Simulation summary

| crystal | symmetry | system | theory | remark | result | experimental value |
|---|---|---|---|---|---|---|
| Zr2HCl | P-4m2 | Hf substituting for Zr, 1 in 16 | GGA-PBE | - | cell parameter a 3.213 Å; unit-cell parameter c 6.634 Å; doped-site bond distance d_avg, averaged over the 2 nearest neighbours 1.983 Å; change in cell volume per atom -0.090 % | - |
| PbSnSSe | R3m, No. 160 | (11-20)-oriented surface, slab thickness = 6.4 Å | PBE0@PBE | - | computed band gap 1.5 eV | - |
| thallium monoselenide | I4/mcm, No. 140 | (101)-oriented surface, slab thickness = 7.8 Å | DFT-LDA | - | electron affinity (EA) 4.5 eV | - |
| In | Fm-3m | (311) surface, 9.7 Å film | GGA-PBE | doubtful: it includes the strain energy of another functional's geometry | surface formation energy 0.3 J/m² | In (I4/mmm): mean surface energy = 0.63 J/m² (generally measured just below the melting point) |
| CuPt-ordered GaAs0.5Sb0.5 | - | neutral Sb antisite on the Ga site (Sb_{Ga}) (next to 3 As and 1 Sb), 28-atom host supercell | GGA-PBE | - | mean density of states in a window of roughly ±0.4 eV centred on E_F 0.094 states/eV per atom | - |
| Cu4Zn | P-6m2, No. 187 | Cu-site Fe (Fe_{Cu}) (site 4 of 5), 12.5% Fe-doped | GGA-PBEsol | - | near-E_F spin polarization -23.45 % | - |
| bismuth oxyselenide | I4/mmm, No. 139 | - | GGA-PBE | - | computed band gap 0.6 eV | - |
| ordered NiSi0.25Ge0.75 | Pm, No. 6 | - | GGA-PBE | - | mean density of states in a window of roughly ±0.4 eV centred on E_F 0.307 states/eV per atom | - |